First-principles data

Q: What does r2SCAN meta-GGA give for Cd4Be3Si3O12Te (P-43n)?
A: The strongest infrared line is 913 cm-1, the strongest infrared line's intensity is 4169 km/mol, the total infrared intensity is 16551 km/mol and the highest polar longitudinal frequency is 1005 cm-1.

Task: estimate the r2SCAN meta-GGA result for Ba₄Ti₁₁O₂₆ (P1).
Answer: strongest infrared line 516 cm-1, strongest infrared line's intensity 4438 km/mol, total infrared intensity 66627 km/mol and highest polar longitudinal frequency 920 cm-1

Q: What does r2SCAN+U and HSE06 give for V₂(SO₄)₃ (C2/c)?
A: The strongest infrared line is 1017 cm-1, the strongest infrared line's intensity is 2490 km/mol, the total infrared intensity is 17615 km/mol and the highest polar longitudinal frequency is 1376 cm-1.

Q: What does r2SCAN+rVV10 and r2SCAN give for RuBi₄I₂ (I4/m)?
A: The strongest infrared line is 184 cm-1, the strongest infrared line's intensity is 709 km/mol, the total infrared intensity is 1272 km/mol and the highest polar longitudinal frequency is 217 cm-1.

Q: What does r2SCAN+rVV10 and r2SCAN give for Sr₃TaAs₃O (Pnma)?
A: The strongest infrared line is 673 cm-1, the strongest infrared line's intensity is 676 km/mol, the total infrared intensity is 2492 km/mol and the highest polar longitudinal frequency is 694 cm-1.

Task: estimate the r2SCAN meta-GGA result for wadeite (K₂ZrSi₃O₉).
Answer: strongest infrared line 975 cm-1, strongest infrared line's intensity 3551 km/mol, total infrared intensity 12370 km/mol and highest polar longitudinal frequency 1128 cm-1

Task: estimate the r2SCAN and HSE06 result for CuV₂O₆ (C2/c).
Answer: strongest infrared line 649 cm-1, strongest infrared line's intensity 4895 km/mol, total infrared intensity 10870 km/mol and highest polar longitudinal frequency 1033 cm-1

Task: estimate the r2SCAN+U and HSE06 result for Ca₂NiTeO₆ (P2₁/c).
Answer: strongest infrared line 423 cm-1, strongest infrared line's intensity 1050 km/mol, total infrared intensity 6642 km/mol and highest polar longitudinal frequency 744 cm-1

Task: estimate the r2SCAN+U and HSE06 result for Cr(SeO₃)₂ (P2₁/c).
Answer: strongest infrared line 627 cm-1, strongest infrared line's intensity 1799 km/mol, total infrared intensity 11274 km/mol and highest polar longitudinal frequency 833 cm-1

Q: What does r2SCAN+U and HSE06 give for CaCrTi(PO₄)₃ (R3c)?
A: The strongest infrared line is 933 cm-1, the strongest infrared line's intensity is 4196 km/mol, the total infrared intensity is 21523 km/mol and the highest polar longitudinal frequency is 1269 cm-1.

Q: What does r2SCAN meta-GGA give for Sr₃Ta₂O₈ (C2/c)?
A: The strongest infrared line is 286 cm-1, the strongest infrared line's intensity is 1309 km/mol, the total infrared intensity is 9467 km/mol and the highest polar longitudinal frequency is 777 cm-1.

Q: What does r2SCAN+rVV10 and r2SCAN give for Zn2TeSe (P-4m2)?
A: The strongest infrared line is 196 cm-1, the strongest infrared line's intensity is 230 km/mol, the total infrared intensity is 635 km/mol and the highest polar longitudinal frequency is 229 cm-1.

Q: What does r2SCAN+rVV10 and r2SCAN give for Ga₂SnGeS₆ (Fdd2)?
A: The strongest infrared line is 369 cm-1, the strongest infrared line's intensity is 484 km/mol, the total infrared intensity is 3572 km/mol and the highest polar longitudinal frequency is 423 cm-1.

Task: estimate the r2SCAN+U and HSE06 result for FeIn₂SbO₇ (Imma).
Answer: strongest infrared line 398 cm-1, strongest infrared line's intensity 1200 km/mol, total infrared intensity 8967 km/mol and highest polar longitudinal frequency 864 cm-1

Task: estimate the r2SCAN meta-GGA result for SrSiTeO₆ (P312).
Answer: strongest infrared line 569 cm-1, strongest infrared line's intensity 2952 km/mol, total infrared intensity 5966 km/mol and highest polar longitudinal frequency 822 cm-1

Q: What does r2SCAN+U and HSE06 give for KMnGa₂(PO₄)₃·2H₂O (C2/c)?
A: The strongest infrared line is 3523 cm-1, the strongest infrared line's intensity is 2138 km/mol, the total infrared intensity is 18025 km/mol and the highest polar longitudinal frequency is 3546 cm-1.